DFT results

An ordered alloy with aluminum at a site fraction x = 1/16 on the germanium sublattice of Ge in Fd-3m, no. 227 (neutral Ge15Al supercell, space group F-43m) was studied in RPBE, where its mean a-axis lattice parameter in terms of the host cell equals 5.824 Å.

An ordered alloy with germanium at a site fraction x = 1/16 on the tungsten sublattice of W in Im-3m, no. 229 (neutral W15Ge supercell, space group Pm-3m) was studied in PBEsol, where its mean a-axis lattice parameter in terms of the host cell equals 3.147 Å.

An ordered alloy with Ru on 1 of 16 Mo sites in Mo in Im-3m (neutral Mo15Ru cell of symmetry Pm-3m) was studied in r2SCAN, where its mean a-axis lattice parameter in terms of the host cell equals 3.143 Å.